harmonic transition-state theory on optB88-vdW//rev-vdW-DF2 gives the reaction Ru(Me-amd)2(CO)2* → Ru(CH3NC(CH3)NCH2)(Me-amd)(CO)2* + H* on Ru(0001) precovered with 5.0 O per nm² (1.59 nm² cell, Me-amd: N,N'-dimethylacetamidinate) (remark: the same calculation in rev-vdW-DF2 missed its lab check on clean surfaces' barriers; may be too fast, as any rise to the separated fragments isn't counted) a log10 of the forward rate constant in s⁻¹ (200 °C) of 8.0, a log10 of the forward rate constant in s⁻¹ (300 °C) of 8.9 and a log10 of the forward rate constant in s⁻¹ (400 °C) of 9.5.
harmonic transition-state theory on r2SCAN+rVV10//rev-vdW-DF2 predicts that the reaction Rh(MeCp)(chd)* + O* → Rh(chd)* + cyclo[C(CH3)(O)CHCHCHCH]* on Rh(211) (chd: 1,3-cyclohexadiene) (remark: the same calculation in rev-vdW-DF2 missed its lab check on barriers; an adsorbate's ring lies on the surface, and has nearly left its metal; the barrier may be too low, as DFT didn't follow the whole path; only an estimate, as no saddle converged; the slab's lower magnetic state isn't used) has a log10 of the forward rate constant in s⁻¹ (200 °C, per site at unit coverages) of -0.3, a log10 of the forward rate constant in s⁻¹ (300 °C, per site at unit coverages) of 2.0 and a log10 of the forward rate constant in s⁻¹ (400 °C, per site at unit coverages) of 3.6.
harmonic transition-state theory on RPBE//rev-vdW-DF2 predicts that CF₃C(O)CC(CF₃)O* → CC(CF₃)O* + CF₃CO* on Ir(100) has a log10 of the forward rate constant in s⁻¹ (200 °C) of 3.8, a log10 of the forward rate constant in s⁻¹ (300 °C) of 5.4, a log10 of the forward rate constant in s⁻¹ (400 °C) of 6.5 and a log10 of the backward rate constant in s⁻¹ (300 °C, per site at unit coverages) of 1.0.
harmonic transition-state theory on optB88-vdW//rev-vdW-DF2 gives the reaction Al(C2H5)2* + RuCl4* → Al(C2H5)2Cl* + RuCl3* on Al/Ru-terminated RuAl(110) (remark: the same calculation in rev-vdW-DF2 missed its lab check on barriers) a log10 of the forward rate constant in s⁻¹ (200 °C, per site at unit coverages) of 7.2, a log10 of the forward rate constant in s⁻¹ (300 °C, per site at unit coverages) of 8.1, a log10 of the forward rate constant in s⁻¹ (400 °C, per site at unit coverages) of 8.8 and a log10 of the backward rate constant in s⁻¹ (300 °C, per site at unit coverages) of 9.9.
harmonic transition-state theory on RPBE//rev-vdW-DF2 gives the reaction MoOCl3* → MoCl3* + O* on Mo(110) precovered with 7.1 CH3 per nm² (1.12 nm² cell) (remark: the layer rearranges into a higher form than its reference, and a lower one may exist; the saddle has no imaginary mode on a rigid slab; may be too fast, as any rise to the separated fragments isn't counted; further bonds break past the saddle) a log10 of the forward rate constant in s⁻¹ (200 °C) of 7.0, a log10 of the forward rate constant in s⁻¹ (300 °C) of 7.9 and a log10 of the forward rate constant in s⁻¹ (400 °C) of 8.6.